hybrid DFT (HSE06) run on Ba4Se3SI4 (C2) finished: highest Γ-point phonon frequency of the simulation cell = 394.8 cm⁻¹, enthalpy of mixing ΔH_mix from the C2/m end members BaSI and BaSeI = 4.550 meV/atom